[r2SCAN] Al3Sn4Y2 (space group Cmce): R at λ = 450 nm = 66 %, R at λ = 550 nm = 65 %, R at λ = 633 nm = 65 %, R at λ = 650 nm = 66 %
[r2SCAN] Rh2PtSb (space group P4/mmm): R at λ = 450 nm = 64 %, R at λ = 550 nm = 67 %, R at λ = 633 nm = 66 %, R at λ = 650 nm = 66 %
[r2SCAN] Hf5ZnSb3 (space group P63/mcm): R at λ = 450 nm = 48 %, R at λ = 550 nm = 52 %, R at λ = 633 nm = 56 %, R at λ = 650 nm = 55 %
[r2SCAN] Ba2IrPt3Sb4 (space group P-4m2): R at λ = 450 nm = 37 %, R at λ = 550 nm = 45 %, R at λ = 633 nm = 50 %, R at λ = 650 nm = 51 %
[r2SCAN] RuZn13 (space group C2/m): R at λ = 450 nm = 65 %, R at λ = 550 nm = 61 %, R at λ = 633 nm = 61 %, R at λ = 650 nm = 61 %
[r2SCAN] antiperovskite BInSc3 (space group Pm-3m): R at λ = 450 nm = 40 %, R at λ = 550 nm = 49 %, R at λ = 633 nm = 39 %, R at λ = 650 nm = 39 %
[r2SCAN] Nb4V3Mo4 (space group C2/m): R at λ = 450 nm = 59 %, R at λ = 550 nm = 62 %, R at λ = 633 nm = 62 %, R at λ = 650 nm = 62 %
[r2SCAN] Ca3Cu2Zn3 (space group Cmcm): R at λ = 450 nm = 64 %, R at λ = 550 nm = 70 %, R at λ = 633 nm = 70 %, R at λ = 650 nm = 70 %
[r2SCAN] Au3Pd3Y (space group R-3): R at λ = 450 nm = 49 %, R at λ = 550 nm = 55 %, R at λ = 633 nm = 56 %, R at λ = 650 nm = 57 %
[r2SCAN] C3CrLa3 (space group Cmcm): R at λ = 450 nm = 39 %, R at λ = 550 nm = 41 %, R at λ = 633 nm = 42 %, R at λ = 650 nm = 41 %
[r2SCAN] Nb3Ni3Rh2 (space group Pmmm): R at λ = 450 nm = 63 %, R at λ = 550 nm = 64 %, R at λ = 633 nm = 64 %, R at λ = 650 nm = 64 %
[r2SCAN] Ge2RuZr6 (space group P-62m): R at λ = 450 nm = 50 %, R at λ = 550 nm = 52 %, R at λ = 633 nm = 53 %, R at λ = 650 nm = 55 %